Nb₃Mg₂Bi₃O₁₄ (R3̄m, #166) by r2SCAN meta-GGA → elastic constant (C11) 275 GPa, elastic constant (C12) 103 GPa, elastic constant (C13) 110 GPa, elastic constant (C33) 240 GPa, elastic constant (C44) 86.0 GPa, elastic constant (C14) -1.9 GPa